Calculated properties

[rigid-ion Morse (force field)] Sn2GeSiO8 (space group Pm): volume = 10.4 Å³/atom
[r²SCAN] ZrCoAs (space group P4/nmm): density of states within about 0.4 eV of the Fermi level = 0.698 states/eV per atom, energy relative to the F-43m order = 711.2 meV/atom
[HSE06@PBE] SnBiSbTe4, sheet (remark: doubtful): electron affinity = 4.05 eV
[PBE+U] layered Li2MnO3 (space group C2/m), +0.8% uniaxial strain along [010] (remark: doubtful): hole mass (harmonic mean over directions) = 1.993 m_e